First-principles data

r²SCAN gives an O interstitial in alpha-alumina (charge -2, atom: Al with 6 O at 1.78 to 2.09 Å, 3.9 Å from the defect) a QTAIM atomic charge of Al in the ground state of 2.50 e and a shift in the QTAIM atomic charge of Al from its value in the defect-free crystal of -0.01 e.